Simulation summary

Calculations on LiMgAs (F-43m) with DFT-PBEsol yield a shear modulus (Hill average) of 37.36 GPa, a Young's modulus (Hill average) of 89.40 GPa, an elastic constant C11 of 96.71 GPa, an elastic constant C12 of 25.24 GPa, an elastic constant C44 of 38.49 GPa and a highest zone-centre vibration of the computed cell of 406.5 cm⁻¹.
With DFT-PBEsol, we obtain for CdSnSe2 (R-3m) a shear modulus (Hill average) of 24.28 GPa, a Young's modulus (Hill average) of 64.54 GPa, an elastic constant C11 of 96.59 GPa, an elastic constant C12 of 46.03 GPa, an elastic constant C13 of 49.76 GPa and an elastic constant C33 of 82.54 GPa.
When unstrained MoB2 (phase not stated) is measured, the Young's modulus is 569 GPa. Calculations on MoB2 (molybdenum diboride) (P6/mmm) (fixed VB2 cell) with PET-MAD-S 1.6 (machine-learned potential) yield a shear modulus (Hill average) of 202.5 GPa, a Young's modulus (Hill average) of 529.3 GPa, an elastic constant C11 of 676.0 GPa, an elastic constant C12 of 282.9 GPa, an elastic constant C13 of 381.2 GPa and an elastic constant C33 of 680.3 GPa.
Calculations on GaAl2ScN4 (R-3m) with PET-OMAD-S+D3(BJ) (machine-learned potential) yield a shear modulus (Hill average) of 173.6 GPa, a Young's modulus (Hill average) of 418.5 GPa, an elastic constant C11 of 499.7 GPa, an elastic constant C12 of 122.8 GPa, an elastic constant C13 of 84.90 GPa and an elastic constant C33 of 547.2 GPa.
When C (diamond, Fd-3m) at ambient pressure is measured, the shear modulus is 536 GPa (Voigt average of single-crystal constants), the Young's modulus is 1140 GPa (indenter), the C11 is 1040 GPa, the C12 is 125 GPa (300 K) and the C44 is 577.4 GPa (single crystal, Brillouin scattering). Calculations on cubic diamond (carbon) (external pressure of 12 GPa) with DFT-PBE yield a shear modulus (Hill average) of 545.1 GPa, a Young's modulus (Hill average) of 1184 GPa, an elastic constant C11 of 1113 GPa, an elastic constant C12 of 158.8 GPa and an elastic constant C44 of 595.8 GPa.
Calculations on NaCl-type calcium monosulfide (external pressure of 1 GPa) with DFT-PBEsol yield a shear modulus (Hill average) of 43.60 GPa, a Young's modulus (Hill average) of 107.2 GPa, an elastic constant C11 of 149.6 GPa, an elastic constant C12 of 24.13 GPa and an elastic constant C44 of 34.06 GPa.
Calculations on scheelite-type barium molybdate(VI) (I41/a) with DFT-PBEsol yield a shear modulus (Hill average) of 25.20 GPa, a Young's modulus (Hill average) of 66.77 GPa, an elastic constant C11 of 97.40 GPa, an elastic constant C12 of 57.61 GPa, an elastic constant C13 of 45.37 GPa and an elastic constant C33 of 84.03 GPa.
With PET-OMAD-S (machine-learned potential), we obtain for Ga4As3Sb (I-42m) a shear modulus (Hill average) of 36.83 GPa, a Young's modulus (Hill average) of 91.62 GPa, an elastic constant C11 of 92.90 GPa, an elastic constant C12 of 42.38 GPa, an elastic constant C13 of 43.19 GPa and an elastic constant C33 of 92.99 GPa.
With DFT-PBEsol, we obtain for AlCaSiH (P3m1) (biaxially strained by -1% in the (0001) plane) a shear modulus (Hill average) of 42.36 GPa, a Young's modulus (Hill average) of 103.0 GPa, an elastic constant C11 of 165.5 GPa, an elastic constant C12 of 56.69 GPa and an elastic constant C13 of 29.74 GPa.
Calculations on Na2BrCl (P4/mmm) with PET-OMAD-S (machine-learned potential) yield a shear modulus (Hill average) of 13.57 GPa, a Young's modulus (Hill average) of 33.98 GPa, a highest zone-centre vibration of the computed cell of 179.4 cm⁻¹, an energy of mixing from NaCl and NaBr in the Fm-3m structure of 11.22 meV/atom, a Poisson's ratio (Hill average) of 0.252 and a longitudinal speed of sound in a polycrystal of 3.845 km/s.
Calculations on B3N2P (I-4m2) with DFT-PBEsol yield a shear modulus (Hill average) of 253.9 GPa, a Young's modulus (Hill average) of 582.3 GPa, an elastic constant C11 of 615.1 GPa, an elastic constant C12 of 50.64 GPa and an elastic constant C13 of 143.5 GPa.
When HfC (Fm-3m) is measured, the shear modulus is 179 GPa (ceramic, 298 K, self-bonded sintered compact), the Young's modulus is 421 GPa (298 K), the C11 is 500 GPa (B1 NaCl, 298 K), the C12 is 114 GPa (B1 NaCl, 298 K), the C44 is 180 GPa (B1 NaCl, 298 K) and the Poisson's ratio is 0.18 (cubic). Calculations on rock salt hafnium(IV) carbide with PET-MAD-S 1.6 (machine-learned potential) yield a shear modulus (Hill average) of 176.5 GPa, a Young's modulus (Hill average) of 417.7 GPa, an elastic constant C11 of 494.1 GPa, an elastic constant C12 of 82.85 GPa, an elastic constant C44 of 159.3 GPa and a Poisson's ratio (Hill average) of 0.183.